{"compound": "Cr2Ag2SbS6", "space_group": "C2/m", "method": "M05-2X", "largest spin moment on one atom [μB]": 3.133}
{"compound": "Ta2Te3", "space_group": "C2/m", "system": "sheet, 1 layer", "method": "HSE06+D3(BJ)", "calculated band gap [eV]": 0.00}
{"compound": "orthorhombic Ra2AuO3", "space_group": "Immm", "system": "(010) surface, 8.9 Å film", "method": "HSE06", "ionization potential [eV]": 3.90}
{"compound": "tetragonal Ni8Sb", "space_group": "I4/mmm", "system": "(001) surface, 5.4 Å film", "method": "r²SCAN+rVV10", "remark": "doubtful: it includes the strain energy of another functional's geometry", "surface energy [J/m²]": 2.34}
{"compound": "tetragonal LaIrSbO", "space_group": "P4/nmm", "system": "(101) surface, 7.6 Å film", "method": "HSE06", "calculated band gap [eV]": 0.00}
{"compound": "orthorhombic ordered Ga0.4Al0.6As0.8Sb0.2", "space_group": "Imm2", "system": "(010) surface, 6.1 Å film", "method": "r2SCAN", "surface energy [J/m²]": 0.79}
{"compound": "monoclinic In6TeS2Se3", "space_group": "Cm", "system": "nanosheet, 1 layer", "method": "HISS", "calculated smallest direct gap [eV]": 2.592, "hole mass (harmonic mean over directions) [m_e]": 0.296}
{"compound": "trigonal Zr3S3Se2Te", "space_group": "P3m1", "method": "optB88-vdW", "density of states within about 0.4 eV of the Fermi level [states/eV per atom]": 0.237}
{"compound": "tetragonal ZnCuO2", "space_group": "P4/mmm", "method": "vdW-DF3-opt2", "volume [Å³ per atom]": 9.6}
{"compound": "PrRu2P2", "space_group": "I4/mmm", "method": "PBEsol", "density of states within about 0.4 eV of the Fermi level [states/eV per atom]": 1.399, "spin polarisation near the Fermi level [%]": 67.37, "largest spin moment on one atom [μB]": 1.931}
{"compound": "orthorhombic Mg5PdZn2", "space_group": "Fmmm", "system": "nickel atom occupying a palladium lattice site (Ni_Pd), 1 in 4", "method": "optB88-vdW", "remark": "doubtful: it includes the strain energy of another functional's geometry", "substitution energy [eV]": 1.54}
{"compound": "monoclinic Mn6Fe6Co2Ni", "space_group": "Cm", "method": "MEAM (force field)", "bulk modulus [GPa]": 164}
{"compound": "tetragonal GdPtSi", "space_group": "I41md", "system": "(110) surface, 4.3 Å film", "method": "HSE06", "remark": "doubtful: it includes the strain energy of another functional's geometry", "surface energy [J/m²]": 1.79}
{"compound": "monoclinic CrMnSe4", "space_group": "P2/m", "method": "optB86b-vdW", "remark": "doubtful: it includes the strain energy of another functional's geometry", "formation energy [eV per atom]": -0.46}
{"compound": "orthorhombic ordered Mg1.875Cd0.125Rh", "space_group": "Imm2", "method": "revTPSS", "density of states within about 0.4 eV of the Fermi level [states/eV per atom]": 0.418}
{"compound": "Zn2Ti3O8", "space_group": "C2/m", "system": "Cd substituting for Zn, 1 in 4", "method": "r2SCAN", "substitution energy [eV]": 0.72}